Q: What does r2SCAN meta-GGA give for IrGe on top of InP(110)?
A: The interface energy per unit area is 0.826 J/m^2.

Q: What does r2SCAN+rVV10 with HSE06 band edges give for Fm-3m TiN(100) on I4/mmm Ba4As2O(001) (remark: this method failed a lab check: a barrier's change between two metals on one substrate)?
A: The n-type barrier height is -0.188 eV and the p-type barrier height is 1.32 eV.

Q: What does r2SCAN meta-GGA give for Ba2PdO3 in Immm?
A: The D_calc is 6.78 g/cm3, the energy above the convex hull of competing phases is -59 meV/atom and the energy of cohesion is 4.97 eV/atom.

Q: What does r2SCAN+rVV10 give for the Mg(0001)–BaF₂(111) interface?
A: The metal–substrate distance is 2.36 Å.

Task: estimate the r2SCAN+rVV10 result for monolayer WSe2 on Pt(111).
Answer: Wad (unrelaxed) 0.931 J/m^2, interlayer spacing at the contact 2.63 Å, contact work function 5.86 eV and vacuum level shift on adding the 2D layer -1.20 eV

Q: What does r2SCAN+rVV10 give for La₂AlSb₄ in P-4m2?
A: The net magnetization is 0.00 μ_B/atom.

Q: What does r2SCAN+rVV10 give for orthorhombic ScGe₂(010)/rhombohedral MgCN₂(01-12)?
A: The shortest interfacial contact distance is 2.41 Å and the interface dipole is 0.554 eV.

Q: What does r2SCAN+rVV10 give for δ-NbN(100)/trigonal Ge₂Sb₂Te₅(0001) (remark: this method failed a lab check: work of separation)?
A: The work of separation is 0.714 J/m^2.